crystal	space group	system	theory	result
hexagonal LiSrP	P-6m2	biaxially strained by +2.4% in the (11-20) plane	mBJ	theoretical Eg 1.68 eV
rhombohedral SrCaRh3Zn	R3m	-	HSE06	electronic density of states near the Fermi level (within about 0.4 eV) 0.417 states/eV per atom; highest phonon frequency at q = 0 for the cell used in the calculation 231.2 cm⁻¹; energy relative to the composition-weighted average of Sr2Rh3Zn and Ca2Rh3Zn in their R-3m forms 8.887 meV atom⁻¹
monoclinic Ca2Ge3	C2/m	-	PBEsol	formation enthalpy -0.35 eV/atom
hexagonal TiRhPt	P63/mmc	-	HSE12s	electronic density of states near the Fermi level (within about 0.2 eV) 0.498 states/eV per atom
B20 nickel monosilicide	-	uniaxially strained by +1.2% along [111]	r2SCAN	wavenumber of the lowest-lying optical phonon at the Brillouin zone centre (negative if imaginary) 118.7 cm⁻¹
Fe6AlGe	P4/mmm	-	PBEsol	wavenumber of the lowest-lying optical phonon at the Brillouin zone centre (negative if imaginary) 157.1 cm⁻¹
monoclinic Cd3Sc3As3SeS2	Cm	-	r2SCAN	volume per atom 27.4 Å³/atom
tetragonal Mg6AuAg	I4/mmm	-	PET-OMat-S (machine-learned potential)	bulk modulus 46 GPa